| compound | system | theory | remark | Arrhenius activation energy of molecular desorption (250 °C) [eV] | log10 of the rate constant of molecular desorption in s⁻¹ (150 °C) | log10 of the rate constant of molecular desorption in s⁻¹ (250 °C) | log10 of the rate constant of molecular desorption in s⁻¹ (350 °C) | log10 of the rate constant of molecular desorption in s⁻¹ (450 °C) |
|---|---|---|---|---|---|---|---|---|
| amorphous SiO$_{2}$ with 4.1 OH/nm² | trimethylindium adsorbed, 1.45 nm² cell | transition-state theory on ωB97M-V//r2SCAN+rVV10 | not checked against measurements; one patch of a glass that a learned potential made; the slab has a lower form | 0.73 | 9.2 | 10.9 | 12.0 | 12.8 |